DFT results

- wurtzite gallium mononitride [P6₃mc, No. 186], (Ge_Ga + v_Ga) complex, charge +1, spin 3/2, about C1 symmetry, nucleus: Ga with 4 N at 1.93 to 1.94 Å, 1.94 Å from the atom with the most spin: DD-PBE0 on HSE06 geometries (remark: the ground state is unsure; the isotropic part lacks core polarization) isotropic hyperfine parameter a(⁶⁹Ga) -31.7 MHz, ⁶⁹Ga anisotropic hyperfine parameter b (A∥ = a + 2b) 1.04 MHz